formula	space group	system	functional	result
rhombohedral Cs₂Ni₃ZrF₁₂	R3̄m, rhombohedral	-	GGA-PBE	E_form -2.53 eV/atom
trigonal TiTaAlC	P3̄m1, trigonal	+3% equibiaxial strain in (0001)	r²SCAN	DOS within ~0.2 eV of EF 0.293 states/eV per atom
GdScIr4	F-43m	-	GGA-PBEsol	E_form -0.74 eV/atom
rhombohedral ZnSnN₂	R3m, rhombohedral	+2% equibiaxial strain in (0001)	r²SCAN	out-of-plane strain ε⊥ for the (0001) orientation -1.219 %
Mg3STe2	P-3m1	-	r²SCAN+D3(BJ)	mh* (harmonic average over directions) 0.373 m_0
Hg2STe	P-4m2	+1% biaxial strain in the (001) plane, other dimensions held	MACE-MPA-0 (machine-learned potential)	strain energy 1.668 meV per atom; ⟨σ∥⟩ (tension positive) 0.823 GPa
tetragonal Ni₄AgCuSn₂	P4/mmm, tetragonal	uniaxial strain ε = +0.5% along [100]	GGA-PBE	cell volume per atom 14.5 A^3/atom
tetragonal NiAgPt₂	P4/mmm, tetragonal	-	EAM (force field)	cell volume per atom 14.1 A^3/atom
rhombohedral ordered Mg₀.₅Hg₀.₅Se	R3m, rhombohedral	-1.6% equibiaxial strain in (0001)	HSE06@PBE	calculated band-gap energy 1.00 eV
NdOCl	P4/nmm	-	MS2	net spin moment 1.00 μ_B/atom
tetragonal KLaTi₂O₆	P4/mmm, tetragonal	uniaxial strain ε = -1.5% along [100]	LDA	unit cell dimension c 7.784 Å; density 5.386 g/cm3; avg. NN distance rNN 2.068 Å; smallest first-neighbour distance of potassium 2.706 Å; longest K bond length in the first coordination shell 2.858 Å; mean transverse normal strain 0.365 %
tetragonal Li₂GeWO₆	P4/m, tetragonal	-	PET-MAD-S 1.6 (machine-learned potential)	C44 89.54 GPa